DFT results

## P-3m1 SnS2(0001) on F-43m ZnTe(110)
r²SCAN+rVV10 with HSE06 band edges results
band offset VBM(SnS2) − VBM(ZnTe): -1.78 eV
band offset CBM(SnS2) − CBM(ZnTe): -1.53 eV

## KMgF3(100) on SrS2(100), lattice match 2
r²SCAN+rVV10 with HSE06 band edges results
band offset VBM(KMgF3) − VBM(SrS2): -5.86 eV
band offset CBM(KMgF3) − CBM(SrS2): 1.56 eV